formula, space group, method, L* value, a* (CIELAB colour), color parameter b*, "CIE 1976 a,b chroma"
orthorhombic WMo2, Cmcm, r2SCAN meta-GGA, 80, 2, -1, 2
rhombohedral La2Rh3Sn, R-3m, r2SCAN meta-GGA, 77, 3, 2, 4
cubic DyNi4Au, F-43m, r2SCAN meta-GGA, 84, -2, 7, 7
tetragonal La4YCu5, P4/mmm, r2SCAN meta-GGA, 75, 1, -4, 5
orthorhombic ZrTiRh2, Cmcm, r2SCAN meta-GGA, 75, 5, -1, 5
tetragonal ZrTi2Pt9, P4/mmm, r2SCAN meta-GGA, 83, 0.00, 0.00, 0.00
Fe3GeTe2, P63/mmc, r²SCAN+rVV10, 76, -7, 9, 12
Mg2Co5GaB2, P4/mbm, r2SCAN meta-GGA, 75, 2, 3, 4
orthorhombic La3Cu2Ga, Cmmm, r2SCAN meta-GGA, 80, 0.00, 5, 5
tetragonal NbCuIn, I4mm, r2SCAN meta-GGA, 74, 2, -4, 4
Ru2TaGe, I4/mmm, r2SCAN meta-GGA, 76, -1, -4, 4
MgMoRh6, P4/mmm, r2SCAN meta-GGA, 88, 1, -1, 1
tetragonal La2InSn2, P4/mbm, r2SCAN meta-GGA, 78, 1, 0.00, 1
tetragonal Ru4Rh4Pt, I4/mmm, r2SCAN meta-GGA, 91, 0.00, 2, 2
orthorhombic In3Te, Pmmn, r²SCAN+rVV10, 87, -1, -1, 2
monoclinic Pd4Ag2Au3, C2/m, r2SCAN meta-GGA, 81, 1, 4, 4
tetragonal VW8, I4/mmm, r2SCAN meta-GGA, 79, 2, 3, 4
tetragonal Sc4Cd3Al, P4/mmm, r2SCAN meta-GGA, 77, 1, 5, 5
hexagonal Ti5W, P-62m, r2SCAN meta-GGA, 82, 3, 4, 5
orthorhombic Ni5GaP2, Immm, r2SCAN meta-GGA, 78, 2, 9, 10
DyP, Fm-3m, r2SCAN meta-GGA, 65, 2, 1, 2
orthorhombic CaIr2Al5, Immm, r2SCAN meta-GGA, 77, 4, 3, 5
tetragonal Pd5ZnSb, P4/mmm, r2SCAN meta-GGA, 84, -1, 3, 4
TiPdPt2, P4/mmm, r2SCAN meta-GGA, 84, -1, -2, 2
Hf3SnB, Cmcm, r2SCAN meta-GGA, 74, 1, 3, 3
hexagonal Sc3Zr3RuTe2, P-62m, r2SCAN meta-GGA, 78, 2, 5, 5
tetragonal Sr2RhAgN, P4/mmm, r2SCAN meta-GGA, 78, 0.00, 3, 3
hexagonal Sc3CuAl3Si2, P-62m, r2SCAN meta-GGA, 79, 1, 2, 2
orthorhombic Zr3PdPt2Zn2In, Amm2, r2SCAN meta-GGA, 80, 0.00, 3, 3
BiGaSe, P3m1, r²SCAN+rVV10, 65, -14, -5, 15
rhombohedral LaPdAgZn, R3m, r2SCAN meta-GGA, 78, 6, 10, 11
Mg6Pt5Zn, P2/m, r2SCAN meta-GGA, 85, 0.00, 3, 3